Computed values

Fe4ZnC (C2/c) by DFT-r2SCAN => site-projected magnetic moment of Zn -0.06 Bohr magnetons, site-projected magnetic moment of C -0.17 Bohr magnetons